DFT results

At the r2SCAN+rVV10 level, K$_{2}$Dy$_{2}$NpSe$_{6}$ (No. 12) shows a magnitude of the Np spin magnetic moment with spin-orbit coupling, excluding 4f moments of 2.87 Bohr magnetons.